* PbSbO2I [Cmcm], element: Sb: r2SCAN+rVV10, harmonic one-dimensional root-mean-square displacement of antimony at 298 K from dispersion-corrected r2SCAN 0.090 angstrom